## molybdenum carbide (MoC) in P6̄m2, No. 187, glide on (0001) with slip vector 1/3[112̄0]
r2SCAN meta-GGA results
Burgers vector magnitude of the slip: 2.912 Å

## tantalum silicide (TaSi₂) in P6₂22, No. 180, glide on (0001) with slip vector 1/3[112̄0], slip between atomic layers separated by 2.19 Å
r2SCAN meta-GGA results
Burgers vector magnitude of the slip: 4.776 Å

## aluminum antimonide (AlSb) in F4̄3m, No. 216, glide on (111) with slip vector 1/2[11̄0], glide set
r2SCAN meta-GGA results
Burgers vector magnitude of the slip: 4.368 Å

## InP in F-43m, slip by 1/2[1-10] on (111), in the shuffle set, with 10×10²⁰ free electrons per cm³
r2SCAN meta-GGA results
Burgers vector magnitude of the slip: 4.177 Å

## CoAl intermetallic in Pm3̄m, No. 221, slip on (110) with slip vector [001], stretched by 3% perpendicular to the plane, with the work term for that constant stress included
r2SCAN meta-GGA results
Burgers vector magnitude of the slip: 2.823 Å

## tin oxide (SnO₂) in P4₂/mnm, No. 136, slip on (001) with slip vector [110], slip between atomic layers separated by 1.60 Å
r2SCAN meta-GGA results
Burgers vector magnitude of the slip: 6.731 Å

## GaP in P63mc, slip by 1/3[2-1-10] on (0001), in the shuffle set
r2SCAN meta-GGA results
Burgers vector magnitude of the slip: 3.842 Å

## GaN in P63mc, slip by 1/3[1-100] on (0001), in the glide set, under 2% tensile biaxial strain in the plane
r2SCAN meta-GGA results
Burgers vector magnitude of the slip: 1.875 Å

## lead telluride (PbTe) in Fm3̄m, No. 225, glide on (110) with slip vector 1/2[11̄0]
r2SCAN meta-GGA results
Burgers vector magnitude of the slip: 4.621 Å

## copper germanide (Cu₃Ge) in Pmmn, No. 59, slip on (010) with slip vector [100], interplanar spacing at the slip plane 2.08 Å, lattice parameters b < c < a
r2SCAN meta-GGA results
Burgers vector magnitude of the slip: 5.235 Å

## cadmium sulfide (CdS) in F4̄3m, No. 216, glide on (111) with slip vector 1/6[112̄], glide set, on the plane adjacent to a pre-existing intrinsic stacking fault, as in twinning
r2SCAN meta-GGA results
Burgers vector magnitude of the slip: 2.400 Å

## Cu₃Au intermetallic in Pm3̄m, No. 221, glide on (111) with slip vector 1/2[11̄0], interplanar spacing at the slip plane 2.19 Å, 2% biaxial compressive strain in the slip plane
r2SCAN meta-GGA results
Burgers vector magnitude of the slip: 2.588 Å

## SiC in P63mc, slip by [0001] on (10-10), between atomic planes 1.78 Å apart
r2SCAN meta-GGA results
Burgers vector magnitude of the slip: 5.048 Å

## Os in P6₃/mmc, No. 194, glide on (0001) with slip vector 1/3[11̄00]
r2SCAN meta-GGA results
Burgers vector magnitude of the slip: 1.581 Å

## V in Im3̄m, No. 229, glide on (110) with slip vector 1/2[11̄1], 2% in-plane biaxial tension (strain)
r2SCAN meta-GGA results
Burgers vector magnitude of the slip: 2.635 Å

## PtAl2 in Fm-3m, slip by 1/2[1-10] on (111), between atomic planes 1.71 Å apart
r2SCAN meta-GGA results
Burgers vector magnitude of the slip: 4.176 Å

## zinc sulfide (ZnS) in F4̄3m, No. 216, glide on (111) with slip vector 1/2[11̄0], shuffle-type slip plane
r2SCAN meta-GGA results
Burgers vector magnitude of the slip: 3.812 Å